Computed values

Calculations on MgLiAgTiSe4 (I-4) with LDA yield a formation energy from the elements of -0.89 eV/atom.
Calculations on Zn5MgTe6 (P3m1) with MACE-MPA-0 (machine-learned potential) yield a formation energy from the elements of -0.56 eV/atom.
With PBEsol, we obtain for Bi2Cd2Sr (P-3m1) a formation energy from the elements of -0.38 eV/atom.
With OFR2, we obtain for Au2CaGe2 (I4/mmm) a formation energy from the elements of -0.44 eV/atom.
Calculations on Al4Ag (I4/mmm) with PET-OMat-S (machine-learned potential) yield a formation energy from the elements of -0.01 eV/atom.
With LDA, we obtain for Zr4CN3 (Amm2) a formation energy from the elements of -1.40 eV/atom.
Calculations on ScMgNO (Pmma) with PBEsol yield a formation energy from the elements of -2.25 eV/atom.
Calculations on Hf2N2Se (Immm) with LDA (remark: doubtful: it includes the strain energy of another functional's geometry) yield a formation energy from the elements of -1.84 eV/atom.
With RPA@r²SCAN, we obtain for MoTiP2 (P-3m1) a formation energy from the elements of -0.87 eV/atom.
With r2SCAN, we obtain for NaKRbAs (F-43m) a formation energy from the elements of -0.45 eV/atom.
With MS2, we obtain for BiLiSSe (R3m) (remark: doubtful: it includes the strain energy of another functional's geometry) a formation energy from the elements of -0.76 eV/atom.
Calculations on In2Rh3Ti (P4/mmm) with MACE-MPA-0 (machine-learned potential) yield a formation energy from the elements of -0.58 eV/atom.